- FeGa5Ru4 in P4/mmm: HSEsol theoretical band gap 0.00 eV
- Pd2SnY, slab cut parallel to the (110) plane, ~7 Å thick, outermost Pd replaced by Au: rev-vdW-DF2 WF 4.14 eV
- AlGa2S3 in Cm: r²SCAN+D3(BJ) hole effective mass m_h* harmonically averaged over directions 0.997 m0, mixing enthalpy with respect to C2/m GaS and C2/m AlS -12.57 meV per atom
- Cl2KTl in Fm-3m: HSE06 enthalpy of formation -1.50 eV atom⁻¹